First-principles data

At the r2SCAN meta-GGA level, Zn on Y's site in cubic Y2O3 (Ia-3) (on the Y site with 6 O neighbours at a mean 2.28 Å, net spin 1 μB at charge 0 and 0 μB at charge -1) (remark: the same atoms are lower as another defect; such values missed their lab check) shows an effective phonon energy at charge 0, 0/-1 configuration coordinate of 28 meV, a reorganisation energy λ for q = -1, starting at the q = 0 equilibrium geometry of 0.89 eV, a Huang–Rhys factor S for relaxation in charge state -1 from the geometry of charge state 0 of 20, an effective phonon energy at charge -1, 0/-1 configuration coordinate of 37 meV and an emission bandwidth at 0 K for electron capture by a center of charge 0 of 0.51 eV.
At the DD-r2SCAN level, the fluorine–aluminum complex (F$_{\mathrm{i}}$–Al$_{\mathrm{Ga}}$) in GaInO$_4$Zn (P2/m) (with its cations ordered, net spin 2 μB at charge +1 and 1 μB at charge 0) (remark: the same atoms are lower as another defect; such values missed their lab check) shows an effective phonon energy at charge +1, +1/0 configuration coordinate of 26 meV, a reorganisation energy λ for q = 0, starting at the q = +1 equilibrium geometry of 1.41 eV, a Huang–Rhys factor S for relaxation in charge state 0 from the geometry of charge state +1 of 44, an effective phonon energy at charge 0, +1/0 configuration coordinate of 28 meV and an emission bandwidth at 0 K for electron capture by a center of charge +1 of 0.52 eV.
At the DD-r2SCAN level, the nitrogen–scandium complex (N$_{\mathrm{i}}$–Sc$_{\mathrm{Ga}}$) in GaN (net spin 1 μB at charge +2 and 2 μB at charge +1) (remark: such values missed their lab check) shows an effective phonon energy at charge +2, +2/+1 configuration coordinate of 42 meV, a reorganisation energy λ for q = +1, starting at the q = +2 equilibrium geometry of 1.64 eV, a Huang–Rhys factor S for relaxation in charge state +1 from the geometry of charge state +2 of 26 and an effective phonon energy at charge +1, +2/+1 configuration coordinate of 61 meV.
At the DD-r2SCAN level, iron incorporated on the titanium sublattice (FeTi) in rutile O$_2$Ti (P4$_2$/mnm) (net spin 4 μB at charge 0 and 5 μB at charge -1) (remark: depends on the cell's size; such values missed their lab check) shows an effective phonon energy at charge 0, 0/-1 configuration coordinate of 37 meV, a reorganisation energy λ for q = -1, starting at the q = 0 equilibrium geometry of 1.28 eV, a Huang–Rhys factor S for relaxation in charge state -1 from the geometry of charge state 0 of 29, an effective phonon energy at charge -1, 0/-1 configuration coordinate of 39 meV and an emission bandwidth at 0 K for electron capture by a center of charge 0 of 0.61 eV.
According to HSE06 hybrid DFT, magnesium incorporated on the zirconium sublattice (MgZr) in monoclinic O$_2$Zr (net spin 1 μB at charge +1 and 0 μB at charge 0) (remark: the same atoms are lower as another defect; such values missed their lab check) has an effective phonon energy at charge +1, +1/0 configuration coordinate of 38 meV, a reorganisation energy λ for q = 0, starting at the q = +1 equilibrium geometry of 1.48 eV, a Huang–Rhys factor S for relaxation in charge state 0 from the geometry of charge state +1 of 30, an effective phonon energy at charge 0, +1/0 configuration coordinate of 46 meV and an emission bandwidth at 0 K for electron capture by a center of charge +1 of 0.65 eV.
According to r2SCAN meta-GGA, the fluorine–carbon complex (F$_{\mathrm{i}}$–C$_{\mathrm{Si}}$) in alpha-quartz O$_2$Si (P3$_2$21) (net spin 0 μB at charge +1 and 1 μB at charge 0) (remark: the same atoms are lower as another defect; it has rearranged away from the named sites; one vibration describes it poorly; such values missed their lab check) has an effective phonon energy at charge +1, +1/0 configuration coordinate of 40 meV and an effective phonon energy at charge 0, +1/0 configuration coordinate of 45 meV.
According to DD-r2SCAN, titanium incorporated on the hafnium sublattice (TiHf) in HfO$_4$Zr (Pc) (net spin 1 μB at charge +1 and 0 μB at charge 0) (remark: the same atoms are lower as another defect; such values missed their lab check) has an effective phonon energy at charge +1, +1/0 configuration coordinate of 30 meV, a reorganisation energy λ for q = 0, starting at the q = +1 equilibrium geometry of 1.40 eV, a Huang–Rhys factor S for relaxation in charge state 0 from the geometry of charge state +1 of 38, an effective phonon energy at charge 0, +1/0 configuration coordinate of 32 meV and an emission bandwidth at 0 K for electron capture by a center of charge +1 of 0.56 eV.
At the HISS level, a zinc monovacancy (VZn) in SeZn (net spin 1 μB at charge -1 and 0 μB at charge -2) (remark: such values missed their lab check) shows an effective phonon energy at charge -1, -1/-2 configuration coordinate of 12 meV, a reorganisation energy λ for q = -2, starting at the q = -1 equilibrium geometry of 0.48 eV, a Huang–Rhys factor S for relaxation in charge state -2 from the geometry of charge state -1 of 33, an effective phonon energy at charge -2, -1/-2 configuration coordinate of 14 meV and an emission bandwidth at 0 K for electron capture by a center of charge -1 of 0.21 eV.
According to r2SCAN meta-GGA, the hydrogen–vacancy complex (H$_{\mathrm{i}}$–V$_{\mathrm{Si}}$) in beta-N$_4$Si$_3$ (net spin 0 μB at charge -1 and 1 μB at charge -2, in a metastable form at charge -2) (remark: one charge is never the lowest (negative U); one vibration describes it poorly; such values missed their lab check) has an effective phonon energy at charge -1, -1/-2 configuration coordinate of 86 meV, a Huang–Rhys factor S for relaxation in charge state -2 from the geometry of charge state -1 of 93 and an effective phonon energy at charge -2, -1/-2 configuration coordinate of 32 meV.
According to HSE06 hybrid DFT, Zn on Al's site next to interstitial H in α-Al2O3 (R-3c) (net spin 2 μB at charge +2 and 1 μB at charge +1) (remark: it has rearranged away from the named sites; one vibration describes it poorly; such values missed their lab check) has an effective phonon energy at charge +2, +2/+1 configuration coordinate of 20 meV, a Huang–Rhys factor S for relaxation in charge state +1 from the geometry of charge state +2 of 47, an effective phonon energy at charge +1, +2/+1 configuration coordinate of 21 meV and an emission bandwidth at 0 K for electron capture by a center of charge +2 of 0.51 eV.
At the HISS level, a tellurium monovacancy (VTe) in TeZn (net spin 1 μB at charge +1 and 0 μB at charge 0) (remark: one charge is never the lowest (negative U); one vibration describes it poorly; such values missed their lab check) shows an effective phonon energy at charge +1, +1/0 configuration coordinate of 8 meV, a Huang–Rhys factor S for relaxation in charge state 0 from the geometry of charge state +1 of 67, an effective phonon energy at charge 0, +1/0 configuration coordinate of 20 meV and an emission bandwidth at 0 K for electron capture by a center of charge +1 of 0.12 eV.
According to HSE06 hybrid DFT, the fluorine–germanium complex (F$_{\mathrm{i}}$–Ge$_{\mathrm{Si}}$) in Si (net spin 1 μB at charge 0 and 0 μB at charge -1, in a metastable form at charge 0) (remark: one charge is never the lowest (negative U); the pair isn't bound at some charges; such values missed their lab check) has an effective phonon energy at charge 0, 0/-1 configuration coordinate of 27 meV, a reorganisation energy λ for q = -1, starting at the q = 0 equilibrium geometry of 0.21 eV, a Huang–Rhys factor S for relaxation in charge state -1 from the geometry of charge state 0 of 6.6, an effective phonon energy at charge -1, 0/-1 configuration coordinate of 32 meV and an emission bandwidth at 0 K for electron capture by a center of charge 0 of 0.20 eV.
At the r2SCAN meta-GGA level, an oxygen monovacancy (VO) in α-quartz GeO$_2$ (P3$_1$21) (net spin 1 μB at charge +1 and 0 μB at charge 0, in a metastable form at charge +1) (remark: one charge is never the lowest (negative U); such values missed their lab check) shows an effective phonon energy at charge +1, +1/0 configuration coordinate of 17 meV, a reorganisation energy λ for q = 0, starting at the q = +1 equilibrium geometry of 1.61 eV, a Huang–Rhys factor S for relaxation in charge state 0 from the geometry of charge state +1 of 47, an effective phonon energy at charge 0, +1/0 configuration coordinate of 30 meV and an emission bandwidth at 0 K for electron capture by a center of charge +1 of 0.57 eV.
At the r2SCAN meta-GGA level, the hydrogen–barium complex (H$_{\mathrm{i}}$–Ba$_{\mathrm{Hf}}$) in monoclinic HfO$_2$ (P2$_1$/c) (net spin 1 μB at charge 0 and 0 μB at charge -1, in a metastable form at charge -1) (remark: one charge is never the lowest (negative U); such values missed their lab check) shows an effective phonon energy at charge 0, 0/-1 configuration coordinate of 17 meV, a reorganisation energy λ for q = -1, starting at the q = 0 equilibrium geometry of 1.45 eV, a Huang–Rhys factor S for relaxation in charge state -1 from the geometry of charge state 0 of 60, an effective phonon energy at charge -1, 0/-1 configuration coordinate of 21 meV and an emission bandwidth at 0 K for electron capture by a center of charge 0 of 0.52 eV.
At the HSE06 hybrid DFT level, iron incorporated on the hafnium sublattice (FeHf) in zircon-type HfO$_4$Si (net spin 7 μB at charge +1 and 6 μB at charge 0, in a metastable form at charge +1) (remark: the spin is unsure; such values missed their lab check) shows an effective phonon energy at charge +1, +1/0 configuration coordinate of 27 meV, a reorganisation energy λ for q = 0, starting at the q = +1 equilibrium geometry of 1.22 eV, a Huang–Rhys factor S for relaxation in charge state 0 from the geometry of charge state +1 of 31, an effective phonon energy at charge 0, +1/0 configuration coordinate of 33 meV and an emission bandwidth at 0 K for electron capture by a center of charge +1 of 0.56 eV.
At the r2SCAN meta-GGA level, the vacancy–beryllium complex (VAs–BeGa) in AsGa (net spin 1 μB at charge +1 and 0 μB at charge 0, in a metastable form at charge +1 and 0) (remark: one charge is never the lowest (negative U); one vibration describes it poorly; one charge would lose its carrier to a band; such values missed their lab check) shows an effective phonon energy at charge +1, +1/0 configuration coordinate of 9 meV, a Huang–Rhys factor S for relaxation in charge state 0 from the geometry of charge state +1 of 54, an effective phonon energy at charge 0, +1/0 configuration coordinate of 13 meV and an emission bandwidth at 0 K for electron capture by a center of charge +1 of 0.14 eV.